Simulation summary

At the ωB97M-V//ωB97X-D3(BJ) level, the gas-phase dissociation InHMe⁻ → InH + CH3⁻ (remark: not checked against measurements) shows a fragmentation energy at 0 K of 2.36 eV.